With r2SCAN+rVV10, we obtain for the reaction O-H* + Ge2H6 → O-GeH2(GeH3)* + H2 on amorphous SiO2 with 4.1 OH per nm² (1.45 nm² cell) (remark: one patch of a glass that a learned potential made; the slab has a lower form) a H-H separation at the saddle point (bond formed in the reaction) of 0.80 angstrom, a dTS(Ge–O) of the bond formed in the reaction of 2.88 angstrom, a dTS(O–H) of the bond cleaved in the reaction of 1.70 angstrom, a dTS(Ge–H) of the bond cleaved in the reaction of 2.03 angstrom, a lower limit on the imaginary-mode wavenumber at the TS of 221 cm-1 and a ZPE correction to ETS (reference: separated reactants) of -0.02 eV.
Calculations on the reaction H* + H* → H2(g) (recombinative desorption) at the two atoms of one dimer (Si-H and Si-H) on Si(001)-(2×1):Cl surface, apart from the reacting sites (lateral cell area of 2.36 nm²) with r2SCAN+rVV10 yield a TS distance between the two H atoms that become bonded of 0.98 angstrom, a TS bond length of the shorter of the two Si–H bonds that are cleaved of 1.67 angstrom, a transition-state interatomic distance of the Si–H bond broken in the reaction, larger of two values of 2.10 angstrom and a lower bound on ν‡ (imaginary mode, absolute value) of 899 cm-1.
With r2SCAN+rVV10, we obtain for the reaction H* + H* → H2(g) (recombinative desorption) at the two atoms of one dimer (Si-H and Si-H) on H-covered Ge(001)-2×1, with its top layer of Si (lateral cell area of 2.56 nm²) a TS distance between the two H atoms that become bonded of 0.95 angstrom, a TS bond length of the shorter of the two Si–H bonds that are cleaved of 1.70 angstrom, a transition-state interatomic distance of the Si–H bond broken in the reaction, larger of two values of 2.11 angstrom and a lower bound on ν‡ (imaginary mode, absolute value) of 786 cm-1.
Calculations on the reaction H* + H* → H2(g) (recombinative desorption) at neighbouring atoms of two dimers in one row (Si-H and Si-H) on Si(001)-(2×1):H with one C atom at the nearest non-bonded equivalent top-layer site to the reaction site (lateral cell area of 2.36 nm²) with r2SCAN+rVV10 yield a TS distance between the two H atoms that become bonded of 0.82 angstrom, a TS bond length of the shorter of the two Si–H bonds that are cleaved of 2.21 angstrom, a transition-state interatomic distance of the Si–H bond broken in the reaction, larger of two values of 2.22 angstrom and a lower bound on ν‡ (imaginary mode, absolute value) of 439 cm-1.